an O vacancy near the interface of amorphous Al2O3 on amorphous InGa3Zn2O8, 0.7 Å into the amorphous Al2O3 from interface 1, at a site bonded to 3 Al, Fermi level at the VBM of amorphous InGa3Zn2O8, against O2 molecules
functional: hybrid DFT (HSE06)
remark: one site in one model; not checked against measurements
formation energy of the +1 charge state: 3.09 eV
formation energy of the 0 charge state: 6.43 eV

NH2NH adsorbed on Ru(0001) precovered with 1.9 chd per nm², 1.59 nm² cell, chd: 1,3-cyclohexadiene
functional: rev-vdW-DF2
remark: this method missed its lab check on clean surfaces
formation energy relative to NH$_{3}$(g) and H$_{2}$(g): 0.38 eV

CH$_{3}$C(CH)NCHCHNC(CH$_{3}$)CH$_{3}$/NiAl(110) with mixed Al/Ni termination
functional: RPBE//rev-vdW-DF2
remark: the same calculation in rev-vdW-DF2 missed its lab check
formation energy relative to CH$_{4}$(g), NH$_{3}$(g) and H$_{2}$(g): 11.35 eV

O_i in a-In-Ga-Zn-O (In:Ga:Zn = 5:1:6), site that forms a peroxide in charge state 0, with one O bonded to Zn at 2.04 Å and In at 2.22 Å and the other to In at 2.36, 2.44 and 2.47 Å, E$_{F}$ at the CBM, relative to ½O$_{2}$
functional: hybrid DFT (HSE06)
remark: a learned potential made the glass; not checked against measurements, and a related check on crystals missed; a single hole may be bound too weakly; one site in one model; includes a lasting rearrangement of the glass
energy required to form the defect in charge state -1: 0.54 eV

nitrogen substituting for oxygen in amorphous gallium zinc oxide with Ga:Zn = 1:5, O site with bonds to Ga (1.80, 1.82 Å) and Zn (1.96 Å) before defect formation, ε$_{F}$ at the CBM, μ = ½E(N$_{2}$) and ½E(O$_{2}$)
functional: DD-PBE0
remark: a learned potential made the glass; not checked against measurements, and a related check on crystals missed; one site in one model; includes a lasting rearrangement of the glass
energy required to form the defect in charge state +1: 6.83 eV

Al/Ir-terminated IrAl(110) surface with adsorbed CpAl(CH$_{3}$CH(CH$_{2}$)CH$_{3}$)2
functional: rev-vdW-DF2
remark: this method missed its lab check
energy of formation from gaseous Al(CH$_{3}$CH(CH$_{2}$)CH$_{3}$)2Cp: -3.28 eV
energy of formation from Al(s), CH$_{4}$(g) and H$_{2}$(g): 7.61 eV

cyclo[CH$_{2}$CHCHCHCHCH](ads) on W(110)
functional: rev-vdW-DF2
remark: this method missed its lab check
formation energy relative to CH$_{4}$(g) and H$_{2}$(g): 3.94 eV

a-InGaZnO (In:Ga:Zn = 2:1:1) with one O atom replaced by F, parent site O, CN = 4: Zn 1.94 Å, In 2.12 Å, In 2.14 Å, In 2.19 Å, Fermi level: CBM, references: ½F$_{2}$, ½O$_{2}$
functional: HISS
remark: a learned potential made the glass; not checked against measurements; one site in one model
energy required to form the defect in charge state +1: -0.22 eV